orthorhombic Al4 As3 P1 [Pmm2], ε_[001] = -3%, uniaxial by hybrid DFT (HSE06) → calculated direct band gap 1.859 eV
cubic Hg1 Rb1 Te1 Tl1 [F-43m] by hybrid DFT (HSE06) → calculated direct band gap 1.811 eV, median of the optical transition energies 3.278 eV
wolframite-type ScTaO$_4$, ε_[100] = +1%, uniaxial by hybrid DFT (HSE06) → calculated direct band gap 5.776 eV
trigonal Mg2 P2 Zn1 [P3m1], in the Mg$_2$ZnAs$_2$ lattice by DFT-PBEsol → calculated direct band gap 0.895 eV
tetragonal Ag2 I4 Te1 [I4/m], (100)-plane biaxial strain: +0.8% by DFT-PBEsol → calculated direct band gap 1.497 eV
TaN [I41md], +0.8% biaxial strain in the (001) plane by hybrid DFT (HSE06) → calculated direct band gap 1.332 eV
monoclinic Ca1 O6 V2 [C2/m] by DFT (r2SCAN) → calculated direct band gap 3.231 eV
tetragonal In1 N4 Sc1 Y2 [I4/mmm], at a pressure of 9 GPa by hybrid DFT (HSE06) → calculated direct band gap 1.869 eV
tetragonal Mg1 S2 Se1 Zn2 [I-4m2] by hybrid DFT (HSE06) → calculated direct band gap 3.189 eV
PbGe2S2Se [Cmc21] by hybrid DFT (HSE06) → calculated direct band gap 1.720 eV
tetragonal Cl4 Cs2 F2 Ge1 [I4/mmm], at a pressure of 2 GPa by optB88-vdW → calculated direct band gap 1.915 eV
K2Li4BiSb [Pmm2] by HISS → calculated direct band gap 1.337 eV, hole conductivity effective mass (directional harmonic mean) 0.325 m_e, Hill-averaged shear modulus G$_H$ 11.24 GPa, modulus of elasticity (Hill average) 27.58 GPa, polycrystalline Poisson's ratio ν (Hill average) 0.227, longitudinal sound velocity v$_l$ (polycrystalline) 3.156 km s⁻¹